Relaxed structures from a DFT study of Al on C's site at the 90° Shockley partial in C (Fd-3m)

They can include metastable forms and reference structures, such as a clean host or a free molecule. Learned potentials proposed many of the starting structures, and made any amorphous part.

The defect in the dipole's cell (AlC575, charge -1), relaxed in r2SCAN:
576
Lattice="12.3639 -12.4029 0.0097 13.8274 12.4029 -0.0127 0 0 10.0687" pbc="T T T"
C 12.934 -10.57 0.013
C 14.342 -10.037 0.017
C 9.913 -8.524 0.009
C 14.28 -8.493 0.012
C 11.364 -7.992 0.011
C 15.703 -7.961 0.009
C 11.342 -6.437 0.009
C 15.689 -6.435 0.007
C 12.8 -5.924 0.008
C 12.82 -4.378 0.008
C 17.145 -4.412 0.006
C 14.284 -3.873 0.006
C 18.592 -3.928 0.018
C 5.399 -3.843 0.002
C 9.899 -3.837 0.005
C 18.626 -2.401 0.026
C 9.96 -2.285 0.007
C 14.352 -2.331 0.004
C 2.361 -1.814 0.015
C 11.477 -1.788 0.006
C 2.198 -0.247 0.032
C 11.628 -0.243 0.017
C 0.711 0.262 0.014
C 4.982 0.318 0.046
C 13.113 0.26 0.003
C 13.25 1.805 0.005
C 4.837 1.893 0.007
C 8.998 1.93 0.018
C 19.195 2.208 0.031
C 14.737 2.312 0.001
C 10.43 2.377 0.007
C 19.255 3.818 0.02
C 10.486 3.902 0.005
C 14.813 3.858 0.002
C 11.932 4.395 0.003
C 16.297 4.364 0.002
C 20.752 4.404 0.001
C 7.638 5.947 -0.002
C 11.955 5.926 0.002
C 16.316 5.921 0.001
C 9.08 6.436 0.011
C 13.4 6.439 0
C 17.786 6.445 0.003
C 9.075 7.945 0.024
C 13.383 7.98 -0.002
C 17.766 8.011 -0.002
C 10.501 8.461 -0.003
C 14.821 8.504 -0.002
C 14.758 10.051 -0.003
C 20.071 -1.938 0.112
C 8.776 0.448 0.174
C 20.388 -0.457 0.405
C 7.274 0.459 0.843
C 21.902 -0.441 1.079
C 6.948 1.945 1.139
C 7.662 -3.809 1.234
C 7.674 -2.23 1.204
C 9.264 -1.738 1.249
C 18.059 -0.356 1.233
C 15.288 0.239 1.241
C 24.743 0.237 1.245
C 8.328 2.476 1.249
C 5.483 4.459 1.231
C 10.764 -10.595 1.268
C 12.183 -10.056 1.273
C 12.109 -8.506 1.27
C 16.427 -8.469 1.261
C 9.148 -7.989 1.27
C 13.545 -7.982 1.27
C 9.148 -6.427 1.265
C 13.525 -6.44 1.267
C 17.842 -6.439 1.255
C 19.285 -5.956 1.265
C 6.173 -5.925 1.27
C 10.61 -5.91 1.268
C 14.97 -5.926 1.266
C 19.29 -4.457 1.276
C 10.624 -4.357 1.267
C 14.99 -4.394 1.265
C 6.166 -4.341 1.26
C 20.721 -3.968 1.313
C 12.105 -3.855 1.267
C 16.438 -3.899 1.264
C 20.717 -2.471 1.349
C 16.494 -2.367 1.261
C 3.13 -2.321 1.275
C 12.172 -2.311 1.268
C 17.935 -1.896 1.268
C 22.115 -1.94 1.26
C 4.589 -1.759 1.283
C 13.66 -1.808 1.263
C 13.795 -0.264 1.256
C 4.437 -0.198 1.343
C 9.516 -0.189 1.312
C 2.894 0.293 1.304
C 10.973 0.283 1.283
C 19.687 1.599 1.344
C 11.101 1.832 1.269
C 15.438 1.783 1.255
C 2.718 1.855 1.269
Al 21.455 2.154 1.259
C 12.563 2.329 1.265
C 16.958 2.275 1.257
C 4.104 2.404 1.259
C 17.022 3.835 1.26
C 12.635 3.871 1.262
C 8.347 3.96 1.258
C 21.485 4.004 1.259
C 18.52 4.341 1.274
C 9.785 4.426 1.263
C 14.1 4.379 1.261
C 9.8 5.936 1.267
C 14.124 5.924 1.26
C 18.528 5.928 1.264
C 11.237 6.44 1.262
C 15.584 6.441 1.259
C 11.224 7.965 1.26
C 15.565 7.994 1.258
C 12.65 8.489 1.257
C 17.02 8.528 1.258
C 12.593 10.027 1.251
C 14.004 10.564 1.254
C 13.856 12.134 1.253
C 19.474 0.116 1.457
C 7.371 -0.157 2.317
C 6.208 2.471 2.435
C 12.936 -10.569 2.533
C 14.344 -10.035 2.534
C 9.911 -8.525 2.53
C 14.28 -8.494 2.528
C 11.363 -7.994 2.528
C 15.702 -7.968 2.525
C 6.905 -6.437 2.546
C 11.342 -6.438 2.526
C 15.687 -6.443 2.523
C 8.393 -5.912 2.524
C 12.8 -5.925 2.526
C 17.123 -5.94 2.518
C 12.82 -4.38 2.525
C 17.135 -4.43 2.523
C 8.396 -4.333 2.513
C 18.574 -3.965 2.528
C 14.283 -3.874 2.524
C 5.431 -3.813 2.525
C 9.893 -3.831 2.526
C 18.589 -2.483 2.537
C 22.826 -2.406 2.527
C 9.944 -2.275 2.531
C 14.35 -2.333 2.521
C 5.389 -2.217 2.515
C 2.353 -1.817 2.529
C 11.471 -1.784 2.532
C 15.811 -1.838 2.518
C 7.021 -1.696 2.451
C 15.933 -0.289 2.507
C 24.052 -0.307 2.489
C 2.192 -0.246 2.538
C 11.622 -0.242 2.546
C 17.383 0.178 2.48
C 22.541 0.192 2.489
C 0.715 0.263 2.522
C 13.117 0.261 2.531
C 13.253 1.806 2.524
C 4.812 1.943 2.526
C 8.967 1.879 2.517
C 14.74 2.311 2.52
C 23.842 2.312 2.544
C 10.415 2.354 2.524
C 19.249 3.814 2.547
C 10.477 3.891 2.521
C 14.814 3.858 2.519
C 6.204 3.967 2.472
C 11.929 4.389 2.521
C 16.299 4.364 2.52
C 20.752 4.396 2.528
C 7.633 4.455 2.509
C 11.952 5.922 2.519
C 16.319 5.925 2.518
C 7.639 5.954 2.52
C 9.082 6.437 2.53
C 13.399 6.437 2.518
C 17.793 6.451 2.52
C 9.078 7.942 2.544
C 13.382 7.978 2.516
C 17.776 8.028 2.516
C 10.5 8.468 2.523
C 14.819 8.503 2.515
C 14.754 10.049 2.513
C 11.856 10.54 2.509
C 19.971 -1.95 2.647
C 8.823 0.319 2.553
C 17.618 1.74 2.559
C 19.174 2.211 2.59
C 5.031 0.446 2.698
C 22.481 1.698 2.674
C 19.634 -0.468 2.94
C 6.522 0.455 3.376
C 18.136 -0.455 3.615
C 21.951 -0.335 3.748
C 6.851 1.934 3.67
C 10.788 -10.584 3.797
C 12.198 -10.053 3.801
C 12.113 -8.505 3.789
C 16.426 -8.464 3.788
C 9.162 -8.008 3.787
C 13.547 -7.981 3.788
C 9.137 -6.439 3.783
C 13.526 -6.441 3.785
C 17.844 -6.439 3.774
C 6.173 -5.921 3.793
C 10.607 -5.92 3.784
C 14.969 -5.928 3.783
C 19.285 -5.95 3.787
C 10.622 -4.363 3.783
C 14.988 -4.398 3.783
C 19.291 -4.448 3.796
C 6.165 -4.341 3.785
C 20.724 -3.96 3.819
C 12.105 -3.859 3.784
C 16.434 -3.906 3.781
C 7.657 -3.809 3.771
C 16.486 -2.382 3.78
C 3.12 -2.329 3.781
C 12.175 -2.314 3.785
C 7.666 -2.227 3.752
C 17.918 -1.936 3.769
C 22.09 -1.902 3.783
C 4.558 -1.76 3.779
C 13.662 -1.808 3.781
C 9.225 -1.738 3.809
C 13.797 -0.263 3.784
C 4.289 -0.191 3.84
C 15.28 0.24 3.772
C 24.749 0.245 3.758
C 2.844 0.287 3.806
C 10.924 0.289 3.818
C 11.091 1.832 3.788
C 15.427 1.787 3.786
C 2.714 1.859 3.787
C 12.561 2.327 3.782
C 16.933 2.284 3.788
C 21.613 2.279 3.824
C 4.105 2.42 3.786
C 8.292 2.395 3.759
C 17.017 3.841 3.783
C 8.33 3.924 3.767
C 12.634 3.87 3.779
C 21.53 3.852 3.781
C 18.519 4.347 3.791
C 9.775 4.408 3.778
C 14.1 4.377 3.778
C 5.486 4.455 3.752
C 9.794 5.927 3.783
C 14.124 5.923 3.777
C 18.527 5.93 3.783
C 11.235 6.433 3.778
C 15.584 6.439 3.776
C 11.224 7.958 3.776
C 15.563 7.991 3.774
C 12.65 8.489 3.774
C 17.015 8.524 3.773
C 12.594 10.031 3.769
C 14.007 10.565 3.771
C 13.865 12.135 3.763
C 20.714 -2.456 3.852
C 9.37 -0.193 3.858
C 20.123 1.714 3.858
C 20.493 0.172 3.98
C 6.429 -0.176 4.83
C 9.915 -8.523 5.048
C 14.283 -8.491 5.047
C 11.366 -7.992 5.047
C 15.704 -7.96 5.044
C 6.918 -6.458 5.047
C 11.341 -6.439 5.044
C 15.69 -6.434 5.042
C 8.394 -5.924 5.038
C 12.8 -5.924 5.044
C 17.13 -5.929 5.036
C 12.819 -4.379 5.043
C 17.147 -4.41 5.041
C 8.4 -4.346 5.028
C 14.285 -3.873 5.041
C 5.399 -3.841 5.04
C 9.897 -3.841 5.04
C 22.825 -2.426 5.034
C 5.341 -2.288 5.029
C 9.96 -2.287 5.043
C 14.353 -2.33 5.04
C 11.477 -1.789 5.042
C 15.824 -1.836 5.033
C 6.797 -1.721 4.963
C 15.99 -0.293 5.003
C 24.09 -0.288 5.015
C 17.544 0.189 4.964
C 22.638 0.187 4.987
C 13.112 0.259 5.039
C 17.687 1.736 5.013
C 13.248 1.805 5.042
C 4.838 1.894 5.041
C 14.734 2.312 5.039
C 23.82 2.329 5.044
C 10.43 2.377 5.041
C 6.21 2.451 4.967
C 19.266 3.812 5.048
C 10.485 3.902 5.039
C 14.812 3.858 5.038
C 6.2 3.957 5.001
C 7.632 4.444 5.023
C 11.932 4.395 5.037
C 16.298 4.364 5.039
C 20.758 4.351 5.038
C 7.639 5.947 5.032
C 11.955 5.926 5.037
C 16.316 5.922 5.037
C 9.08 6.436 5.045
C 13.4 6.439 5.035
C 17.787 6.444 5.039
C 13.383 7.98 5.033
C 17.766 8.011 5.034
C 10.502 8.46 5.032
C 14.821 8.505 5.033
C 14.758 10.051 5.032
C 11.855 10.541 5.024
C 12.941 -10.567 5.055
C 14.347 -10.036 5.055
C 18.593 -3.927 5.053
C 18.629 -2.399 5.061
C 20.072 -1.937 5.149
C 2.361 -1.814 5.05
C 2.2 -0.247 5.068
C 11.627 -0.244 5.052
C 0.715 0.264 5.051
C 4.982 0.319 5.08
C 22.365 1.764 5.067
C 8.998 1.93 5.052
C 19.256 2.224 5.068
C 9.075 7.944 5.058
C 8.776 0.448 5.208
C 20.401 -0.458 5.441
C 7.274 0.459 5.877
C 21.898 -0.452 6.124
C 7.674 -2.231 6.238
C 6.948 1.945 6.173
C 10.758 -10.586 6.304
C 12.186 -10.052 6.307
C 12.113 -8.504 6.305
C 16.429 -8.469 6.296
C 9.151 -8.026 6.305
C 13.548 -7.981 6.304
C 9.129 -6.448 6.3
C 13.527 -6.439 6.302
C 17.843 -6.439 6.289
C 19.285 -5.956 6.3
C 6.179 -5.936 6.304
C 10.604 -5.925 6.303
C 14.972 -5.924 6.3
C 19.291 -4.458 6.311
C 10.618 -4.364 6.301
C 14.992 -4.391 6.299
C 6.168 -4.343 6.294
C 20.721 -3.97 6.347
C 12.103 -3.86 6.302
C 16.444 -3.894 6.298
C 7.662 -3.811 6.268
C 16.503 -2.357 6.296
C 3.13 -2.32 6.309
C 12.17 -2.313 6.302
C 17.953 -1.882 6.303
C 22.116 -1.949 6.293
C 4.589 -1.758 6.317
C 13.66 -1.808 6.297
C 9.263 -1.738 6.284
C 13.795 -0.264 6.29
C 18.095 -0.322 6.266
C 9.515 -0.189 6.346
C 15.292 0.239 6.275
C 24.744 0.244 6.281
C 2.897 0.293 6.338
C 10.972 0.283 6.318
C 11.099 1.832 6.304
C 15.442 1.783 6.289
C 2.724 1.857 6.303
C 21.544 2.219 6.304
C 12.561 2.329 6.3
C 16.973 2.274 6.29
C 4.108 2.405 6.294
C 8.328 2.476 6.283
C 17.029 3.834 6.295
C 21.494 3.82 6.296
C 12.634 3.871 6.297
C 8.347 3.96 6.292
C 18.529 4.336 6.308
C 9.785 4.426 6.297
C 14.1 4.379 6.295
C 5.484 4.46 6.265
C 9.8 5.936 6.302
C 14.124 5.924 6.294
C 18.532 5.923 6.299
C 11.237 6.439 6.296
C 15.584 6.441 6.294
C 11.225 7.963 6.294
C 15.565 7.994 6.292
C 12.649 8.491 6.291
C 17.02 8.528 6.292
C 12.591 10.031 6.285
C 14.003 10.566 6.288
C 13.859 12.137 6.288
C 20.717 -2.475 6.384
C 4.438 -0.197 6.377
C 19.9 1.695 6.369
C 19.549 0.154 6.501
C 7.371 -0.157 7.351
C 8.395 -4.337 7.545
C 5.389 -2.216 7.548
C 7.02 -1.695 7.485
C 15.942 -0.286 7.536
C 24.042 -0.296 7.513
C 17.4 0.185 7.508
C 22.489 0.192 7.469
C 22.334 1.762 7.515
C 23.811 2.319 7.54
C 6.208 2.471 7.47
C 6.204 3.967 7.507
C 7.633 4.455 7.543
C 13.382 7.978 7.549
C 17.777 8.028 7.548
C 14.819 8.503 7.549
C 14.754 10.049 7.546
C 11.851 10.543 7.54
C 12.944 -10.567 7.561
C 14.349 -10.034 7.565
C 9.911 -8.528 7.56
C 14.283 -8.493 7.562
C 11.365 -7.995 7.561
C 15.704 -7.967 7.559
C 6.917 -6.459 7.561
C 11.341 -6.441 7.56
C 15.689 -6.441 7.558
C 8.392 -5.922 7.555
C 12.8 -5.925 7.56
C 17.124 -5.938 7.552
C 12.82 -4.38 7.559
C 17.137 -4.428 7.557
C 18.575 -3.964 7.561
C 14.285 -3.873 7.557
C 5.431 -3.811 7.556
C 9.891 -3.834 7.56
C 18.593 -2.479 7.571
C 22.825 -2.412 7.558
C 9.943 -2.276 7.564
C 14.352 -2.332 7.554
C 2.353 -1.817 7.562
C 11.47 -1.785 7.566
C 15.816 -1.835 7.551
C 2.194 -0.246 7.571
C 11.621 -0.243 7.58
C 0.72 0.263 7.553
C 8.823 0.319 7.587
C 13.116 0.261 7.564
C 17.649 1.736 7.57
C 13.252 1.806 7.556
C 4.813 1.943 7.56
C 8.966 1.879 7.551
C 19.249 2.228 7.618
C 14.74 2.31 7.55
C 10.415 2.354 7.559
C 19.262 3.811 7.588
C 10.477 3.891 7.556
C 14.815 3.858 7.552
C 20.758 4.348 7.562
C 11.928 4.388 7.555
C 16.301 4.364 7.552
C 11.952 5.922 7.554
C 16.319 5.925 7.551
C 7.639 5.953 7.554
C 9.082 6.436 7.565
C 13.399 6.437 7.552
C 17.794 6.45 7.553
C 9.078 7.94 7.579
C 10.501 8.464 7.557
C 19.974 -1.949 7.68
C 5.032 0.447 7.732
C 19.647 -0.462 7.976
C 6.522 0.455 8.411
C 18.138 -0.452 8.647
C 6.851 1.934 8.705
C 10.787 -10.585 8.804
C 12.198 -10.054 8.809
C 12.113 -8.505 8.819
C 16.426 -8.464 8.822
C 9.163 -8.008 8.82
C 13.547 -7.982 8.82
C 9.138 -6.439 8.815
C 13.526 -6.441 8.819
C 17.844 -6.439 8.809
C 19.285 -5.95 8.822
C 6.173 -5.92 8.813
C 10.607 -5.92 8.817
C 14.969 -5.928 8.817
C 10.622 -4.363 8.816
C 14.989 -4.397 8.816
C 19.291 -4.449 8.83
C 6.165 -4.341 8.808
C 12.105 -3.859 8.817
C 16.435 -3.905 8.814
C 7.657 -3.809 8.802
C 16.487 -2.381 8.813
C 3.12 -2.33 8.815
C 12.175 -2.314 8.818
C 7.666 -2.227 8.785
C 17.92 -1.934 8.801
C 22.089 -1.905 8.806
C 4.558 -1.76 8.813
C 13.662 -1.808 8.814
C 9.225 -1.738 8.843
C 13.798 -0.263 8.815
C 21.948 -0.344 8.758
C 15.281 0.24 8.801
C 24.75 0.241 8.782
C 2.845 0.287 8.84
C 11.091 1.832 8.822
C 15.43 1.787 8.808
C 2.714 1.859 8.82
C 12.562 2.327 8.815
C 16.938 2.282 8.805
C 21.616 2.277 8.793
C 4.105 2.42 8.82
C 8.292 2.395 8.793
C 17.018 3.84 8.812
C 8.33 3.924 8.802
C 12.634 3.87 8.813
C 21.532 3.852 8.816
C 18.52 4.347 8.828
C 9.775 4.408 8.813
C 14.101 4.377 8.811
C 5.486 4.455 8.786
C 9.794 5.926 8.818
C 14.124 5.923 8.81
C 18.527 5.931 8.814
C 11.235 6.432 8.812
C 15.584 6.439 8.81
C 11.224 7.957 8.81
C 15.564 7.991 8.807
C 12.65 8.488 8.806
C 17.015 8.524 8.807
C 12.595 10.029 8.8
C 14.008 10.565 8.802
C 13.866 12.134 8.79
C 20.724 -3.962 8.852
C 20.713 -2.459 8.885
C 4.289 -0.191 8.874
C 9.37 -0.193 8.892
C 10.924 0.289 8.852
C 20.126 1.715 8.89
C 20.495 0.171 9.021
C 6.429 -0.176 9.865
C 22.506 1.683 9.916
C 6.796 -1.722 9.997
C 15.984 -0.294 10.034
C 24.101 -0.31 10.036
C 17.527 0.183 9.995
C 22.669 0.162 9.968
C 17.661 1.737 10.029
C 23.852 2.315 10.038
C 6.209 2.451 10.002
C 6.199 3.956 10.035
C 6.906 -6.433 10.061
C 8.395 -5.915 10.069
C 17.129 -5.93 10.07
C 8.401 -4.342 10.06
C 22.826 -2.423 10.067
C 5.341 -2.289 10.062
C 15.82 -1.838 10.065
C 7.632 4.444 10.058
C 11.862 10.533 10.054
